Simulation summary

An O atom (bonded to 4 In; 2.72 Å from the defect) at interstitial H (charge -1; as a hydroxyl; nearest metals In at 2.5 Å, In at 2.5 Å, In at 2.8 Å, In at 3.0 Å and In at 3.3 Å) in amorphous In-Ga oxide (In:Ga = 3:1) was studied in LAK on r2SCAN geometries (remark: such values missed their lab check; a learned potential made the glass; it may ionize in a larger cell; metals trap two of the electrons, and in HSE06 such forms are almost never as stable as charge +1; includes a lasting rearrangement of the glass), where its ¹⁷O quadrupolar coupling constant C_Q equals -1.85 MHz.
Within PBEsol on HSE06 geometries, a gallium–gallium defect pair (Ga(Ge)–Ga(Ge)) in rutile GeO2 [P42/mnm] (charge 0, spin 1, about Cs symmetry, nucleus: Ga with 6 O at 1.89 to 2.06 Å, part of the defect, 2.06 Å from the atom with the most spin) (remark: not a gapped ground state in this method) is found to have a ⁶⁹Ga quadrupole coupling constant of -11.9 MHz and a spin density integrated over the atom's Voronoi cell of -0.005 electrons.
Fluorine at an interstitial site (F(i)) in Ti2AlC [P63/mmc] (most stable site, F next to 3 Al and 2 Ti, F taken from HF with release of H2) was studied in PBEsol on rescaled r2SCAN geometries (remark: not checked against measurements), where its heat of solution without zero-point correction equals -0.19 eV and its dissolution energy with r2SCAN zero-point correction equals -0.27 eV.
Within DD-PBE0, a-In-Ga-Zn-O (In:Ga:Zn = 4:1:1) containing an H_i defect (remark: a learned potential made the glass; the activation energy is too high, to judge by measurements) is found to have a spread (σ) between samples of the long-range migration energy barrier from the most stable site, charge +1 of 0.27 eV.
Within DFT-PBEsol, Cu3Sn [Pmmn] (D0a structure, axes b < c < a, in shear on (001) along [010], other stresses relaxed) (remark: not checked against measurements) is found to have an engineering shear strain γ at the ideal shear strength of 12.2 %.
Within r2SCAN+rVV10//rev-vdW-DF2, dissociation of adsorbed HCl into adsorbed Cl and H on Si-terminated PtSi(011) (lattice axes ordered b < a < c) precovered with 10.1 F per nm² (1.58 nm² cell) (remark: the same calculation in rev-vdW-DF2 missed its lab check on clean surfaces' barriers; the layer has a lower arrangement that the search missed; the barrier may be far too high, as the path may not begin at the reactant's lowest pose; the surface itself rearranges; counts from the reactant's rearranged layer; the top may be too high, as its layer is in a higher form than the reactant's; may include a further rebuilding of the surface; the saddle is mainly another motion than the bond's breaking) is found to have an ETS relative to the gas-phase reactant of 0.33 eV and a change in transition-state energy from the clean surface, with both energies relative to the gas of 0.48 eV.
CH3Br at Al-terminated ZrAl3(110) (D0₂₃ phase) was studied in r2SCAN+rVV10//rev-vdW-DF2 (remark: the same calculation in rev-vdW-DF2 missed its lab check on binding energies), where its harmonic Gibbs free energy of adsorption at 10 Pa and 200 °C equals 0.62 eV, its harmonic Gibbs free energy of adsorption at 10 Pa and 300 °C equals 0.83 eV and its harmonic Gibbs free energy of adsorption at 10 Pa and 400 °C equals 1.03 eV.
The ligand transfer F* + BCl3 → Cl* + BFCl2, which hands Cl to a top In atom (originally bonded to 6 F; already with 2 Cl in place of as many F) on (01-12) facet of InF3 (1.17 nm² cell) was studied in rev-vdW-DF2//r2SCAN+rVV10 (remark: not checked against measurements; a state may be metastable), where its net reaction energy including product desorption, relative to the separated reactants, for the lowest-energy surface form found equals -0.51 eV.
the gas-phase ion-pair formation e⁻ + Pt(OH)(acac) → Pt(OH)⁺ + acac⁻ + e⁻ (acac: acetylacetonato) was studied in ωB97M-V//ωB97X-D3(BJ) (remark: not checked against measurements), where its reaction threshold energy from thermochemistry at 0 K equals 9.78 eV.
Within DFT (LDA), rutile-structured TiO2 with 1 gadolinium substituted for titanium and 1 interstitially incorporated hydrogen per 16 formula units (lowest arrangement found, stress-free, space group P1, the ideal rutile cell's axes a ≤ b, single domain at 0 K and fixed strain) (remark: the same calculation in r2SCAN+rVV10 missed its lab check; the rutile cell can't hold a distortion that may lower it; the cell is polar, so this may be a frozen ferroelectric's response; undoped rutile TiO2 comes out much too soft) is found to have an orientationally averaged static dielectric constant of 155, a static dielectric tensor component εaa of 114, a static dielectric constant along b of 133 and an εc(0) of 219.
Within DD-r2SCAN, a fluorine-on-oxygen substitution (F(O)) in ordered Hf0.5Zr0.5O2 [Pc] (on the O site with 1 Hf + 2 Zr neighbours at a mean 2.11 Å, net spin 0 μB at charge +1 and 1 μB at charge 0, in a metastable form at charge +1) is found to have a mass-weighted lattice relaxation ΔQ between the +1 and 0 charge states of 1.86 amu^½ Å and a maximum atomic displacement between charge states +1 and 0 of 0.18 Å.
Ga vacancy near the interface of coherently strained Al0.5Ga0.5N on GaN(0001) (4.1 Å into the Al0.5Ga0.5N from interface 1, the Ga face, (0001), of GaN against Al0.5Ga0.5N, at a site bonded to 4 N) was studied in DFT-r2SCAN (remark: one site in one model; the defect moves or rebonds away from this site; a broken-symmetry spin state; the same calculation in HSE06 missed its lab check), where its effective U for charge state +2 equals -1.04 eV and its effective U for charge state +1 equals 0.62 eV.
the reaction Ru(CH3CH(CH2)CH3)Cl3* + H* → RuCl3* + CH3CH(CH3)CH3* on Al/Ru-terminated RuAl(110) was studied in rev-vdW-DF2 (remark: this method missed its lab check), where its activation barrier from reactants adsorbed at infinite separation equals 0.95 eV.
H_i in the interfacial region of Al2O3 on Si(001) (7.9 Å into the Si from interface 2, the lower (001) face of Si against Al2O3, bonded to 2 Si at charge +1, bonded to 1 Si at charge -1) was studied in DFT-HSE06 (remark: one site in one model; its depth differs with its charge; this method missed its lab check; includes rebonding), where its 1D configuration coordinate offset ΔQ, charge states +1/-1 equals 5.0 amu^½ Å.
Within rev-vdW-DF2//r2SCAN+rVV10, the reaction Si2H6 → SiH3* + SiH3* (dissociative adsorption) on bare Al(111) (1.10 nm² cell) (remark: r2SCAN+rVV10 missed its lab check on barriers; a lower path may exist) is found to have an energy barrier measured from the adsorbed state of 1.28 eV, an apparent activation energy (TS relative to the separated reactants) of 0.96 eV and a maximum uphill energy along the reaction pathway, from any state to any later one of 1.28 eV.
Within DFT-r2SCAN, a Zn atom (with a share of the trapped electrons; neighbours O at 1.94, 2.04 and 2.19 Å; nearest metal Ga at 2.47 Å; 3.65 Å from the defect) at interstitial H (charge -1; as a hydroxyl; nearest metals Zn at 2.5 Å, Ga at 2.5 Å, Zn at 2.6 Å, Zn at 2.7 Å and Zn at 3.0 Å) in amorphous Ga-Zn oxide (Ga:Zn = 1:2) (remark: not checked against measurements; a learned potential made the glass; metals trap two of the electrons, and in HSE06 such forms are almost never as stable as charge +1; includes a lasting rearrangement of the glass; without the cell's charged background, about 0.2 eV higher per unit of positive charge; with the core hole its sign may differ) is found to have an initial-state Zn 1s binding energy relative to the average for zinc in the defect-free film of 0.40 eV and a defect-induced initial-state shift in the Zn 1s binding energy of the same atom of 0.11 eV.
Within transition-state theory on HSE06//r2SCAN+rVV10, one rhenium atom adsorbed on a 1T-phase ZrS2 monolayer (remark: the same calculation in r2SCAN+rVV10 missed its lab check on barriers; the prefactor is assumed, and may be tenfold off) is found to have a hopping rate per path in the easiest direction at 25 °C of 0.32 s⁻¹, a hopping rate per path in the easiest direction at 100 °C of 190 s⁻¹, a hopping rate per path in the easiest direction at 250 °C of 290000 s⁻¹ and a hopping rate per path in the easiest direction at 400 °C of 1.8e+07 s⁻¹.
La on Zr's site in monoclinic ZrO2 [P21/c] (net spin 2 μB at charge +1 and 1 μB at charge 0) was studied in DD-r2SCAN (remark: the same atoms are lower as another defect; the host also self-traps holes; from an extrapolated curve; such barriers missed their lab check, and real ones can be far lower), where its classical barrier for hole capture at charge state 0 (configuration-coordinate diagram) equals 0.02 eV and its Marcus hole-capture barrier, q = 0 equals 0.05 eV.
Within BEEF-vdW on rescaled rev-vdW-DF2 geometries, Zr in place of one Ni atom 0.7 Å below the Ni-terminated δ-Ni2Si(100) surface (axes b < a < c) (remark: the same calculation in rev-vdW-DF2 missed its lab check on pure metals; the clean slab may be magnetic) is found to have a substitution energy ΔE_sub (Zr source: solid Zr, Ni sink: bulk ferromagnetic Ni) of 0.47 eV.
Within B3LYP-D4/C-PCM, the Si–O bond-breaking reaction of the SiO2 model cluster SiF3-OSi(OH)3 with HO2⁻ (O–O bond retained) in water (3 further explicit waters, etchant at 1 mol/L, associative path) (remark: this method missed its lab check) is found to have a free energy rise between the two structures that determine the ωB97M-V barrier (25 °C) of 52.3 kJ mol⁻¹.
Within DFT-HSE06, a silver-on-germanium substitution (Ag(Ge)) in cristobalite-like GeSe2 [I-42d] (remark: this charge state isn't settled) is found to have a r_min(Ag–Se), charge state q = +3 of 2.70 Å, an off-center distance of the Ag dopant, charge state +3 of 1.71 Å, a r_min(Ag–Se), charge state q = +2 of 2.59 Å, an off-center distance of the Ag dopant, charge state +2 of 1.89 Å, a r_min(Ag–Se), charge state q = +1 of 2.53 Å and an off-center distance of the Ag dopant, charge state +1 of 1.88 Å.
Mn on Ga's site in GaAl7N8 [Cm] (an ordered alloy) was studied in DFT-r2SCAN, where its r_min(Mn–N), charge state q = -1 equals 2.06 Å and its off-center distance of the Mn dopant, charge state -1 equals 0.02 Å.
Within RPBE on r2SCAN geometries, substitutional Be on the Nb site in amorphous NbN (mean over sites) (remark: not checked against measurements; a learned potential made the glass; some hops differ from the host atom's; only 1 site gave a value; sites were chosen for an easy hop of the host's atom) is found to have a dopant–vacancy pair binding energy, adjacent Nb vacancy, positive if attractive of -0.48 eV and an excess activation energy of vacancy-mediated hopping over Nb's own (hop barrier difference less vacancy binding) of -1.16 eV.
monoclinic (P21/c) HfO2 with La on 12.5% of cation sites and F on 6.25% of anion sites (stress-free, one quasi-random Hf28La4O60F4 cell) was studied in r2SCAN+rVV10, where its mean strain-clamped static permittivity, electronic plus ionic equals 18.6, its lowest principal clamped static permittivity ε^S equals 16.5, its intermediate principal value of the clamped static dielectric tensor equals 18.3 and its highest principal static relative permittivity at constant strain equals 21.0.